| Compound | Symmetry | Theory | Theoretical lowest direct bandgap [eV] | Theoretical band gap including spin-orbit coupling [eV] | Theoretical spin-orbit-corrected direct band-gap energy [eV] |
|---|---|---|---|---|---|
| Fr3RbSe2 | P-4m2 | DFT-HSE06 | 2.20 | 2.07 | 2.17 |